CaCu5-type Cu5Y was studied in r²SCAN, where its modulus of rigidity (G) equals 47.4 GPa, its elastic modulus equals 126 GPa, its Poisson ratio equals 0.33, its D_calc equals 7.74 g cm⁻³, its K equals 123 GPa and its universal anisotropy index A^U equals 0.06.
Within r²SCAN, AlO6PaPd (P312) is found to have a formation energy of -2.56 eV per atom.
Within r²SCAN, Ga6NbV5 (P2/m) is found to have a resistivity–mean free path product along the worst axis of 24.4 ×10⁻¹⁶ Ω m².
Within r2SCAN+rVV10, AuSn2Bi (Cmcm) is found to have a minimum gold–tin bond distance d_min of 2.78 Å and a minimum tin–bismuth bond distance d_min of 2.97 Å.
Within r²SCAN, Al9Cu4Y11 (Cmmm) is found to have a density of states at the Fermi level of 0.62 per eV per atom.
Within r²SCAN, Ag3BaY2 (P4/mmm) is found to have a density of states at the Fermi level of 0.72 per eV per atom.
B2F8Mg (C2/m) was studied in HSE, where its calculated bandgap equals 10.82 eV.
Ba2In2O6Sr (I4/mmm) was studied in HSE, where its calculated direct band gap equals 3.00 eV and its bandgap calculated with spin–orbit coupling (SOC) equals 2.20 eV.
Within r²SCAN, CrMnFe2 (P4mm) is found to have a nearest-neighbour Fe–Fe distance of 2.45 Å and a minimum chromium–manganese bond distance d_min of 2.54 Å.
Tl2MgGeSe4 (I-42m) was studied in r2SCAN+rVV10 shifted to the HSE06 gap, where its long-wavelength refractive index equals 2.85, its ion-clamped dielectric constant equals 8.13, its n(589 nm) equals 3.33, its Δn(λ → ∞) equals 0.050, its double refraction for 589 nm light equals 0.118 and its optical absorption edge at 1 μm⁻¹ (direct transitions only) equals 2.08 eV.
Within r2SCAN+rVV10, Ba2BiGaP (P21/m) is found to have a Drude plasma frequency of 2.52 eV, an rms Fermi velocity ⟨v_F²⟩^(1/2) of 4.64 ×10⁵ m/s, a ρ·λ of 38.1 ×10⁻¹⁶ Ω m², a minimum plasma frequency of 0.74 eV, a largest intraband plasma frequency of 4.09 eV and a product of resistivity and electron mean free path along the most favourable axis of 14.9 ×10⁻¹⁶ Ω m².
Cu4GaGe3Y2 (P-4m2) was studied in r²SCAN, where its lightness in the CIE L*a*b* color space equals 77, its a* equals -1, its CIELAB b* equals 2 and its CIELAB chroma C* equals 2.
Within r²SCAN, CaNpZr2O8 (Cmmm) is found to have a total magnetic moment per atom of 0.00 μB/atom.
Within r²SCAN, Mg4ScZr (Pmmm) is found to have a Drude plasma frequency of 3.51 eV, an rms Fermi velocity ⟨v_F²⟩^(1/2) of 3.54 ×10⁵ m/s, a ρ·λ of 15.4 ×10⁻¹⁶ Ω m², a minimum plasma frequency of 2.64 eV, a largest intraband plasma frequency of 4.53 eV and a product of resistivity and electron mean free path along the most favourable axis of 9.48 ×10⁻¹⁶ Ω m².
Within r²SCAN, CaRh6GeAs3 (P-6m2) is found to have an intensity reflection coefficient at 450 nm of 54 %, an intensity reflection coefficient at 550 nm of 51 %, an intensity reflection coefficient at 633 nm of 52 % and an intensity reflection coefficient at 650 nm of 52 %.
Ag5Al4Ga2 (C2/m) was studied in r²SCAN, where its hyperbolic bandwidth equals 0.00 eV and its average interband ε₂ between 800 and 2500 nm equals 66.
C8H24MnN2Se10Sn4 (I-4) was studied in r2SCAN+rVV10, where its VB1–VB2 splitting in the spin channel of the VBM equals 0.40 eV.
O10Sc2Se3 (P21/c) was studied in r²SCAN, where its bulk modulus B equals 52 GPa.
CoHfIn5 (P4/mmm) was studied in r²SCAN, where its per-atom electron population of the occupied In(5p) states equals 2.1 and its band center ε_5p − E_F of occupied In states equals -3.97 eV.
N3NbYZr (P21/m) was studied in r²SCAN, where its ε_2 at 3 eV excluding the intraband (Drude) term equals 8.5 and its ε_2 at 5 eV excluding the intraband (Drude) term equals 7.6.
Within r²SCAN, CaO9Sr2Ti3 (Pm) is found to have a r2SCAN gap without SOC of 2.60 eV.
Within r²SCAN, ZrIr (Cmcm) is found to have an average interband ε₂ between 800 and 2500 nm of 35.
O3PtSr2 (Immm) was studied in r²SCAN, where its E_hull equals 22 meV atom⁻¹, its cohesive energy (E_coh) equals 5.23 eV per atom, its D_calc equals 7.59 g cm⁻³ and its energy of formation including the spin-orbit interaction equals -2.258 eV per atom.
Within r²SCAN, Ag4Ga2In (Cmmm) is found to have a real part of the dielectric function at 633 nm of -15 and an ε″(633 nm) of 18.